the Sc5CoGa4 (110) surface (space group P4/mmm) (d_slab = 9.1 Å) was studied in HSE, where its vacuum work function equals 3.8 eV. Within r²SCAN, the TiFeCuAl (110) surface (space group F-43m) (d_slab = 4.1 Å) is found to have a vacuum work function of 4.2 eV. Within GGA-PBEsol, the ScIrGa (10-10) surface (space group P-62m) (d_slab = 12.1 Å) is found to have a vacuum work function of 3.7 eV. Within SOGGA, the Rh2NiGe (110) surface (space group Fm-3m) (d_slab = 4.2 Å) is found to have a vacuum work function of 4.9 eV. the MoPd4 (10-11) surface (space group R-3m) (d_slab = 9.5 Å) was studied in r²SCAN, where its vacuum work function equals 4.7 eV. the Be2Re (10-10) surface (space group P63/mmc) (d_slab = 7.5 Å) was studied in TASK, where its vacuum work function equals 4.2 eV. Within WC, the SnCdSe2 (110) surface (space group P4/mmm) (d_slab = 11.6 Å) is found to have a vacuum work function of 4.3 eV. The (100) surface of Pt4Cu3Sn (space group I4/mmm) (10.0 Å film) was studied in HSE, where its vacuum work function equals 4.9 eV.